Rb2Sb4S7 in P-1 | HSE06 with spin-orbit coupling | excess of the least direct gap over the band gap by HSE06 with spin-orbit coupling 0.00 eV | narrowing of HSE06's band gap by spin-orbit coupling 0.04 eV